Simulation summary

Within BEEF-vdW, RhRu7 (Fm-3m, cubic) is found to have an average volume per atom of 14.0 Å³ per atom.
Within r2SCAN, Ta2VCo3 (P63/mmc, hexagonal) is found to have an average volume per atom of 12.9 Å³ per atom.